Within r2SCANh, Na2TeO3 (space group Cc) is found to have a magnetic moment per atom of 0.00 μB per atom.
YZnGa (space group P63mc) was studied in r2SCAN meta-GGA, where its magnetic moment per atom equals 0.00 μB per atom.
Within rev-vdW-DF2, Rb7I5 (space group R3m) is found to have a magnetic moment per atom of 0.00 μB per atom.
NaMoBr4 (space group I41md) was studied in r2SCAN meta-GGA, where its magnetic moment per atom equals 0.00 μB per atom.
PICl6 (space group P1) was studied in PBE+D3, where its magnetic moment per atom equals 0.00 μB per atom.
UZr4N5 (space group I4/m) was studied in DFT (PBE), where its magnetic moment per atom equals 0.00 μB per atom.
Within r2SCAN meta-GGA, Si2BON3 (space group P61) is found to have a magnetic moment per atom of 0.00 μB per atom.
Sc2HfCo2 (space group I4/mmm) was studied in DFT (PBE), where its magnetic moment per atom equals 0.00 μB per atom.
Within r2SCAN meta-GGA, B1 RbF is found to have a magnetic moment per atom of 0.00 μB per atom.
Am2O2(CN2) (space group P-3m1) was studied in r2SCAN meta-GGA, where its magnetic moment per atom equals 0.00 μB per atom.
Within r2SCAN meta-GGA, KNa2Cu3P2 (space group R-3m) is found to have a magnetic moment per atom of 0.00 μB per atom.
SnSeS (space group P3m1) was studied in r2SCAN meta-GGA, where its magnetic moment per atom equals 0.00 μB per atom.
Within r2SCAN+U, NaVSi2O6 (space group Pbcn) is found to have a magnetic moment per atom of 0.00 μB per atom.
Within r2SCAN meta-GGA, CdFe2S4 (space group I-42m) is found to have a magnetic moment per atom of 0.00 μB per atom.
Within r2SCAN+U, Fe2CrTcO6 (space group P1) is found to have a magnetic moment per atom of 0.50 μB per atom.
Li2TiS3 (space group C2/m) was studied in DFT (PBE), where its magnetic moment per atom equals 0.00 μB per atom.